First-principles data

* Mg3In2Se6 (R3): r2SCAN meta-GGA n (E ⊥ c) 2.310, refractive index nc (E ∥ c) 2.302